First-principles data

According to DFT (r2SCAN), LaAg2O4 (space group C2/c) has an elastic constant C44 of 39.1 GPa, an elastic constant C55 of 45.5 GPa, an elastic constant C66 of 44.7 GPa, an elastic constant C15 of -21.5 GPa, an elastic constant C25 of -0.7 GPa and an elastic constant C35 of 11.3 GPa.
According to DFT (r2SCAN), V₆CrCo (space group Pm3̄) has an unscreened plasma frequency of 3.00 eV, an rms Fermi velocity ⟨v_F²⟩^(1/2) of 2.20 ×10⁵ m/s and a ρ·λ of 13.0 ×10⁻¹⁶ Ω m².
According to DFT (r2SCAN), LaCoC (space group P21/c) has a B/G of 2.75, a speed of longitudinal sound waves of 4.91 km s⁻¹, a transverse sound velocity of 2.43 km s⁻¹, an average elastic wave velocity v_m of 2.73 km s⁻¹, a Debye temp. of 325 K and a minimum lattice thermal conductivity of 0.87 W/m·K.
According to DFT (r2SCAN), MoPt₆Zn (space group P4/mmm) has a shortest Mo–Pt distance of 2.75 angstrom, a Pt–Pt nearest-neighbor distance of 2.75 angstrom and a shortest Pt–Zn distance of 2.78 angstrom.
According to DFT (r2SCAN), MgCrIr2 (space group P4/mmm) has a L* of 82, a colour parameter a* of -1, a b* (CIELAB color) of 4 and a C*_ab of 4.
At the DFT (r2SCAN) level, Ca₂Rh₅AlP₂ (space group P4/mbm) shows a shortest Rh–P distance of 2.34 angstrom, a shortest Ca–P distance of 2.74 angstrom and a shortest Rh–Al distance of 2.75 angstrom.
According to DFT (r2SCAN), HfIr₇ (space group Fm3̄m) has a principal component of the electric field gradient at the hafnium site of 0.00 ×10²¹ V/m².
According to r2SCAN with spin–orbit coupling, Sr₃P₆O₆N₈ (space group P3̄) has a spin splitting ΔE_VB of 0.00 meV, a k-linear spin-splitting coefficient of the valence band of 0.00 eV Å, a spin-orbit-induced spin splitting in the conduction band of 0.00 meV and a CB spin-splitting coefficient α of 0.00 eV Å.
According to DFT (r2SCAN), SrTa₂O₆ (space group C2/m) has a b-axis electron effective mass of 0.60 m₀, an electron effective mass perpendicular to the bc plane of 1.8 m₀ and an effective electron mass in the c direction of 6.1 m₀.
At the DFT (r2SCAN) level, CoPtBe₂ (space group Fm3̄m) shows an enthalpy of formation of -0.56 eV per atom.
At the DFT (r2SCAN) level, Zr₂W₃Si₄ (space group P2₁/c) shows an elastic constant C11 of 338 GPa, an elastic constant C12 of 169 GPa, an elastic constant C13 of 141 GPa, an elastic constant C22 of 341 GPa, an elastic constant C23 of 128 GPa and an elastic constant C33 of 353 GPa.
According to DFT (r2SCAN), LaCo₃Si₂ (space group Imma) has a Re ε_r at 633 nm wavelength of 1.0 and an Im(ε) at 633 nm of 20.
According to DFT (r2SCAN), Mg₂MnNpO₈ (space group Cmmm) has a m*_DOS (electrons) of 4.7 m₀, a 300 K effective density of conduction-band states N_C of 2.5e+20 cm⁻³, an energy separation to the next conduction band of the same spin of 0.05 eV, a ΔE from CBM to opposite-spin CBM of 0.22 eV, a hole mass of 4.2 m₀ and a m*_DOS,h of 3.8 m₀.
At the DFT (r2SCAN) level, Zr₅Pb₃O (space group P6₃/mcm) shows an average interband dielectric loss factor ε″ over the 800–2500 nm band of 23.
According to r2SCAN shifted to the HSE06 gap, GeS₂ (space group I4̄2d) has a direct absorption edge (α = 1 μm⁻¹) of 3.94 eV, a computed offset of the absorption onset above the band gap of 0.24 eV, a direct absorption edge (α = 10 μm⁻¹) of 4.11 eV, a coefficient of direct absorption for 589 nm light of 0.00 per μm and an ideal solar cell efficiency for a 0.5 μm thick absorber with direct absorption only of 0.1 %.
At the DFT (r2SCAN) level, Ba₆Ag₃N (space group P2₁/c) shows a shortest Ba–N distance of 2.75 angstrom and a shortest Ba–Ag distance of 3.31 angstrom.
According to DFT (r2SCAN), Sr₂Pt₄Zn₃In (space group P4̄m2) has a Re ε_r at 633 nm wavelength of -9.5 and an Im(ε) at 633 nm of 16.
At the r2SCAN+U+rVV10 level, Mn(H₂SO₄)₂(HSO₄)₂ (space group P2₁/c) shows a B/G of 1.50, a speed of longitudinal sound waves of 4.03 km s⁻¹, a transverse sound velocity of 2.40 km s⁻¹, an average elastic wave velocity v_m of 2.65 km s⁻¹, a Debye temp. of 357 K and a minimum lattice thermal conductivity of 1.0 W/m·K.
According to DFT (r2SCAN), Mo3Mn3Si2 (space group R32) has a net spin moment of 0.00 μB per atom.
According to DFT (r2SCAN), TiCuGa (space group P6₃/mmc) has an unscreened plasma frequency of 3.44 eV, an rms Fermi velocity ⟨v_F²⟩^(1/2) of 3.26 ×10⁵ m/s, a ρ·λ of 14.8 ×10⁻¹⁶ Ω m², a plasma frequency along the direction where it is lowest of 2.37 eV, a largest principal plasma frequency of 4.92 eV and a resistivity × MFP along the best axis of 7.80 ×10⁻¹⁶ Ω m².
According to DFT (r2SCAN), Sr₂RhPdN (space group P4/mmm) has a partial DOS of Sr 4d states at E_F per eV and Sr atom of 0.29, a partial DOS of Rh 4d states at E_F per eV and Rh atom of 0.52, a partial DOS of Pd 4d states at E_F per eV and Pd atom of 0.18 and a partial DOS of N 2p states at E_F per eV and N atom of 0.25.
At the r2SCAN+rVV10 shifted to the HSE06 gap level, Rb2SrI3Br (space group Immm) shows a n (E ∥ a, λ = 589 nm) of 1.74, a refractive index at 589 nm for light polarized along b of 1.76 and a refractive index along the c axis at 589 nm of 1.77.
At the DFT (r2SCAN) level, La₃Ag₄Zn₂ (space group C2/m) shows a La 5d orbital occupancy per atom of 2.5, a La 5d-band center vs. E_F (occupied states) of -1.93 eV, a La 4f orbital occupancy per atom of 0.2, a La 4f-band center vs. E_F (occupied states) of -1.53 eV, an Ag 4d orbital occupancy per atom of 9.8 and an Ag 4d-band center vs. E_F (occupied states) of -5.12 eV.
According to DFT (r2SCAN), Ni₅Al (space group C2/m) has an elastic constant C46 of -3.4 GPa.